DFT results

formula, space group, case, method, magnetic moment per atom [μB/atom]
Nb2MnFeIr2Al2, #115, +0.75% biaxial strain in the (001) plane, MS1, 0.12
VNi6Ge6, #191, on the lattice of HfNi6Ge6, r2SCAN meta-GGA, 0.19
MnGeO2, #36, +2% biaxial strain in the (010) plane, SCAN+rVV10, 0.00
CaMgCo2Si2, #164, -, mBEEF, 0.19
Ta4Fe5Ge, #123, -, MS-B86bl, 0.43
C20H14MnS10, #2, -, rVV10, 0.07
trirutile nickel tantalate, -, -, mBJ, 0.22
beta-NiMn, -, "+1% biaxial strain in the (001) plane, other dimensions held", DFT-LDA, 2.10